Simulation summary

[r2SCAN+rVV10] orthorhombic F3 O3 Sb2 in Amm2: net magnetic moment μ = 0.0 Bohr magnetons per atom
[optB86b-vdW] hexagonal Bi1 In1 S2 in P63/mmc: net magnetic moment μ = 0.0 Bohr magnetons per atom
[r²SCAN] spinel tricobalt tetraselenide (remark: the magnetic order is undecided): net magnetic moment μ = 0.0 Bohr magnetons per atom
[r²SCAN] monoclinic Ag1 Cu1 O2 in P21/c: net magnetic moment μ = 0.0 Bohr magnetons per atom
[HSEsol] NaCl-type silver monofluoride: net magnetic moment μ = 0.0 Bohr magnetons per atom
[r2SCAN+rVV10] rhombohedral Cd1 Hf2 N4 Zn1 in R3m: net magnetic moment μ = 0.0 Bohr magnetons per atom
[r²SCAN] orthorhombic B1 Pd2 in Pnnm: net magnetic moment μ = 0.0 Bohr magnetons per atom
[r2SCAN+rVV10] monoclinic Cl1 In1 Sb2 Se4 in C2/m: net magnetic moment μ = 0.0 Bohr magnetons per atom
[r²SCAN] AlTa3O3N4 in Amm2: net magnetic moment μ = 0.0 Bohr magnetons per atom
[r2SCAN+U] rhombohedral Be4 Co1 Cu1 O6 in R-3m: net magnetic moment μ = 0.0 Bohr magnetons per atom
[revTPSS] tetragonal Cu3 Ni1 Zn2 in P4/mmm: net magnetic moment μ = 0.0 Bohr magnetons per atom
[r²SCAN] monoclinic Br1 F3 H1 Si1 Y1 in P2/m: net magnetic moment μ = 0.0 Bohr magnetons per atom
[r²SCAN] orthorhombic C2 Ge1 Si1 in Pmc21: net magnetic moment μ = 0.0 Bohr magnetons per atom
[r²SCAN] rhombohedral C2 Lu1 Ta1 in R-3m: net magnetic moment μ = 0.0 Bohr magnetons per atom
[r²SCAN] orthorhombic Cd3 Nb1 Ti2 in Amm2: net magnetic moment μ = 0.0 Bohr magnetons per atom
[r²SCAN] MgTiNi2Bi2 in R3m: net magnetic moment μ = 0.0 Bohr magnetons per atom